Simulation summary

Formula & Space group & Theory & Calculated electronic band gap [eV] \\
\hline
MgCu2SnTe4 & P-42m & LAK & 0.00 \\